Calculated properties

* rhombohedral Ca2SCl2 in R-3m, no. 166: rev-vdW-DF2 (remark: doubtful) lattice thermal conductivity along the c axis at 300 K 1.276 W/(m K)
* rhombohedral CdMgO2 in R3m, no. 160, under biaxial strain of +3.6% in the (0001) plane: r²SCAN (remark: doubtful: two programs disagree under PBEsol) lattice thermal conductivity along the c axis at 300 K 14.54 W/(m K)
* In3AlAs3Sb in R3m: PBEsol (remark: doubtful) lattice thermal conductivity along the c axis at 300 K 6.151 W/(m K)
* tetragonal HgCd2MgSe4 in I-42m, no. 121: PBEsol (remark: doubtful: two programs disagree under PBEsol) lattice thermal conductivity along the c axis at 300 K 2.022 W/(m K), long-wavelength refractive index (mean over directions) 2.817